When [TiF₃(H₂O)₃]⁺(aq) (singlet state, octahedral geometry) is calculated with ωB97M-V/SMD//B3LYP-D4 with 12 explicit outer waters, the total charge on the outer waters from IAO population analysis is 0.53 e. We ran RPBE ΔSCF on r2SCAN+rVV10 geometries on a C atom (in CH3; bonded to 3 H, and to Al and 2 Ru of the surface; one of 2 alike) of reacted InMe3 (split into CH3In (on Al and Ru) and 2 × CH3 (on Al and Ru)) on bare RuAl(110) (coverage 1.00 per nm²) (remark: its lab check passed, but had no case like this; other products may be lower) and found that its C 1s core-level binding energy relative to E_F (calibrated against one experimental peak) is 284.27 eV. We ran PBEsol + defect scattering theory on Cl_Y in Al₂Y [#227] (remark: not checked against measurements) and found that its dilute-limit defect resistivity per at.% is 42.9 μΩ cm per at.%. When Ni_Si in 4H-SiC [#186] (h configuration on the Si sublattice, M(q = 0) = 2 μ_B, M(q = -1) = 3 μ_B) is calculated with DD-r2SCAN + one-dimensional multiphonon theory with HSE06 coupling (remark: from an extrapolated curve; other routes probably dominate; such values missed their lab check badly, and real capture can be far faster), the direct non-radiative multiphonon capture cross-section for holes at 300 K, defect initially in charge state -1 is 6.8e-16 cm². We ran B3LYP-D4/C-PCM on the first intermediate in the aqueous cleavage of the B-O bond of B(OH)F-OSi(OH)3 (a cluster model of borosilicate glass) by acid hydrolysis with H3O⁺ (3 further explicit waters, etchant at 1 mol/L, associative path; at this point: adduct) and found that its B–O distance to the leaving group is 1.415 Å. We ran rev-vdW-DF2 on r2SCAN+rVV10 geometries on the reaction Si-N + NH3 → Si-NH2 + H-N of one molecule with one Si-N bond in amorphous Hf2Si2O5N2 (at one 1.78 Å bond picked for a low transition state, with the attacked Si bonded to 2 O and 2 N, and the leaving N to 1 Si and 3 Hf at angles of 98°, 112° and 136° to the bond) (remark: barely checked against measurements; a learned potential made the glass; other bonds change too; probably about 0.2 eV too low, to judge by coupled cluster on molecules; the search is unsure in glasses with a metal; the highest of 2 saddles; includes the molecule's move from another atom, where it may react more easily; a higher saddle may lie on the way) and found that its energy barrier relative to the most stable pre-reaction complex at the bond is 0.38 eV. When a surface Zn atom (bonded to 3 O, and to Cl of the adsorbate; 1.4 Å below the adsorbate-free surface's top heavy atom) beside intact adsorbed MoO2Cl2 on hydroxylated w-ZnO(0001) with a bridging OH coverage of 5.6 nm⁻² (at a coverage of 0.92/nm²) is calculated with PBEsol ΔSCF on r2SCAN+rVV10 geometries (remark: its lab check passed, but had no case like this; the slab has an unscreened polarization field; partly dissociated, with a bond stretched by over 18%; the slab's own field lowers the top's lines by roughly 0.2 eV against the substrate's; a bond of the surface opens), the Zn 2p3/2 chemical shift referenced to the substrate's own Zn 2p3/2 line is 0.62 eV. When the gas-phase reaction AlEt3(thf) → AlEt3 + THF (thf: tetrahydrofuran) is calculated with ωB97M-V//PBE0-D3(BJ) (remark: this method missed its lab check), the bond dissociation energy at 298 K (as an enthalpy) is 99.1 kJ mol⁻¹, the ΔG_rxn at 298 K and 1 bar is 47 kJ mol⁻¹, the ΔG_rxn at 500 K and 1 bar is 11 kJ mol⁻¹ and the ΔG_rxn at 700 K and 1 bar is -24 kJ mol⁻¹. We ran HSE06 ΔSCF on r2SCAN geometries on an In atom (with a share of the trapped electrons; neighbours O at 2.09, 2.10 and 2.13 Å; nearest metal Zn at 2.59 Å; 1.66 Å from the defect) at an O vacancy (charge 0; the missing O was bonded to 1 In and 2 Zn; nearest metals In at 1.7 Å, Zn at 1.7 Å, Zn at 2.6 Å, In at 3.5 Å and In at 3.6 Å) in amorphous oxide of In and Zn in the atomic ratio 5:1 (remark: not checked against measurements; a learned potential made the glass) and found that its In 3d BE shift vs. mean In BE of the defect-free film is -0.64 eV. When the loss of F⁻ from RuOF₄ on gas-phase electron attachment to leave neutral RuOF₃ is calculated with B2GP-PLYP-D3(BJ)//ωB97X-D3(BJ) (remark: not checked against measurements), the thermochemical threshold E_th(0 K) is -0.23 eV. When a Cl atom (bonded to 2 Zr of the surface) of reacted Si2Cl6 (split into Cl4Si2 (on O and Zr) and 2 × Cl (on Zr)) on clean monoclinic ZrO₂(1̄11) slab (at a coverage of 0.75/nm²) is calculated with HSE06 ΔSCF on r2SCAN+rVV10 geometries (remark: not checked against measurements; other products may be lower), the ΔE_B(Cl 2p3/2) relative to Si-bonded Cl in Si₂Cl₆ gas is -3.18 eV. We ran transition-state theory on rev-vdW-DF2//r2SCAN+rVV10 on the reaction O-H* + HfCp(OMe)3 → O-Hf(C5H5)(OMe)2* + MeOH (HfCp(OMe)3 = (cyclopentadienyl)trimethoxohafnium) on OH-terminated a-WO₃ (4.1 OH/nm²) as a model for tungsten native oxide (surface cell area 1.46 nm², p = 10 Pa) (remark: this method missed its lab check on sticking probabilities; a structure isn't fully relaxed; an upper limit; no saddle was found; one patch of a glass that a learned potential made; the adsorbed molecule has a nearly broken bond) and found that its log10(net TOF / s⁻¹) at 150 °C, without competing reactions is 4.1, its log10(net TOF / s⁻¹) at 250 °C, without competing reactions is 4.1, its log10(net TOF / s⁻¹) at 350 °C, without competing reactions is 4.1 and its log10(net TOF / s⁻¹) at 450 °C, without competing reactions is 4.0.